{"compound": "hexagonal CaLaRh4In2", "space_group": "P-6m2", "system": "neutral vacancy on the Ca sublattice (VCa), simulation box of 32 atoms", "method": "HSE06 hybrid DFT", "electronic DOS in a window of about ±0.4 eV centered on the Fermi energy [states/eV per atom]": 0.515}
{"compound": "tetragonal cadmium(II) selenide", "space_group": "P42/mnm", "system": "(0 0 1) face, 8.6 Å slab", "method": "HSEsol", "calculated energy band gap [eV]": 2.3, "lab value": "bulk CdSe (phase not stated): band gap = 1.74 eV (direct, approximate)"}
{"compound": "hexagonal Fe3Co7", "space_group": "P-6m2", "system": "Zn dopant on a Co site (ZnCo) (site 1 of 4), doped with 14.3% zinc", "method": "mBEEF", "electronic DOS in a window of about ±0.4 eV centered on the Fermi energy [states/eV per atom]": 0.782, "spin polarisation of the electronic states near the Fermi level [%]": -61.60, "net spin magnetisation per cell [Bohr magnetons]": 18.23, "largest atomic spin magnetic moment [Bohr magnetons]": 2.715}
{"compound": "Sr2GaNbO6", "space_group": "I4/m", "system": "(100) surface, 5.5 Å film", "method": "r2SCAN meta-GGA", "electron affinity (EA) [eV]": 1.2}